Simulation summary

methyl-terminated amorphous SiO₂ with residual OH (2.8 Si-CH₃ and 1.4 OH per nm²), a model of SiOCH, reaction OH* + OctPO3H2 → C8H18O3P* + H2O (OctPO3H2 = octylphosphonic acid), 10 Pa gas pressure, 2.90 nm² cell
functional: transition-state theory on r2SCAN+rVV10
remark: not checked against measurements; one patch of a glass that a learned potential made; the slab may have a lower form
Arrhenius activation energy for product desorption into the gas phase at 250 °C: 0.40 eV
log₁₀ of the Arrhenius prefactor for desorption of the gaseous reaction product, in s⁻¹, at 250 °C: 15.1
log10 of the first-order rate constant for desorption of the gaseous product in s⁻¹ at 250 °C: 11.2